At the r2SCAN with a full core hole level, an O atom (of a hydroxyl; neighbours Zn at 2.05 Å (which has 4 O), In at 2.10 Å (5 O), Zn at 2.10 Å (4 O); H at 1.042 Å; 1.04 Å from the defect) at interstitial H (charge +1; as a hydroxyl; nearest metals Zn at 2.5 Å, In at 2.6 Å, Ga at 2.6 Å, Zn at 2.6 Å and Zn at 2.8 Å) in InGaZnO4 (amorphous, low density, 4.75 g/cm³) (remark: such values missed their lab check; a learned potential made the glass; includes a lasting rearrangement of the glass) shows a shift of the onset of the O K-edge absorption (relative to the same atom without the defect) of 1.13 eV and a shift of the centroid of the O K-edge absorption (relative to the same atom without the defect) of 1.18 eV.